{"formula": "amorphous SiO2 film surface with an areal OH density of 4.1/nm²", "case": "reaction [C5H9O2]* + HfCp(NMe2)3 → NMe2* + [C5H9O2]Hf(C5H5)(NMe2)2 (HfCp(NMe2)3 = (cyclopentadienyl)tris(dimethylamido)hafnium) at a full inhibitor layer of pivalic acid (bound by tBuCOOH + OH* → C5H9O2* + H2O; 2.8 per nm²), 1.45 nm² of surface per supercell", "xc": "HSE06-D3(BJ)//r2SCAN+rVV10", "remark": "not checked against measurements; a spectator ligand has slipped on or left its metal; one patch of a glass that a learned potential made; the slab has a lower form", "ΔE‡ relative to the separated reactants [eV]": 1.65, "activation energy from the adsorbed state [eV]": 2.59}